Computed values

| formula | symmetry | theory | electronic density of states near the Fermi level (within about 0.4 eV) [states/eV per atom] |
|---|---|---|---|
| AlB2-type VB2 | P6/mmm | LDA | 0.389 |